am-In₂O₃, O atom (of a hydroxyl; neighbours In at 2.32 Å (which has 6 O), In at 2.32 Å (5 O), In at 2.38 Å (5 O); H at 0.977 Å; 0.98 Å from the defect) at an O vacancy holding two H (charge +2; as one H on metal and a hydroxyl; the missing O was bonded to 4 In; nearest metals In at 2.1 Å, In at 2.1 Å, In at 2.4 Å, In at 2.6 Å and In at 3.5 Å) by LAK on r²SCAN geometries (remark: such values missed their lab check; a learned potential made the glass) => oxygen-17 quadrupolar coupling C_Q -5.77 MHz, quadrupole asymmetry parameter η 0.50
GaN, B–Zn complex (B(Ga)–Zn(Ga)), charge 0, spin 1/2, about C1 symmetry, nucleus: Ga with 4 N at 1.94 to 1.96 Å, 3.5 Å from the atom with the most spin by DD-PBE0 on HSE06 geometries => nuclear quadrupole coupling constant (NQCC) of gallium-69 3.65 MHz, atomic spin population (Voronoi partitioning) -0.002 electrons
third intermediate in the aqueous cleavage of the Si-O bond of SiF3-OAl(OH)3⁻ (a cluster model of a silicate of Al) by HF with H3O⁺, 3 further explicit waters, etchant at 1 mol/L, its parts already together, associative path; at this point: adduct by B3LYP-D4/C-PCM => internuclear distance of the scissile Si–O bond to the leaving group 1.805 Å
Si₃H₈* → SiH₃SiH₂* + SiH₃* step on Si-terminated tetragonal-phase WSi₂(112) at an F pre-coverage of 14.5 nm⁻², 1.24 nm² cell by RPBE//rev-vdW-DF2 (remark: the surface itself rearranges; the layer rearranges into a lower form than its reference; the layer has a lower arrangement that the search missed; counts from the reactant's rearranged layer; may include a further rebuilding of the surface; a lower path may have been missed; only an estimate, as no saddle converged; the reactant is unbound in this method, so this means little) => activation energy from the adsorbed reactant 3.67 eV